compound & space group & functional & result \\
\hline
tetragonal Fe₂TlP₂ & I4/mmm & r²SCAN & net magnetic moment μ 0.00 Bohr magnetons per atom \\
cubic Mg₄Rh₇P₆ & Im3̄m & r²SCAN & E_f -0.84 eV per atom \\